| compound | space group | method | volume per atom [Å3/atom] |
|---|---|---|---|
| RaHfN2 | I-42d | r²SCAN | 20.1 |